crystal & symmetry & functional & incompressibility [GPa] \\
\hline
Zn$_3$Pd$_2$ & P$\bar{3}$m1, #164 & PBEsol & 123 \\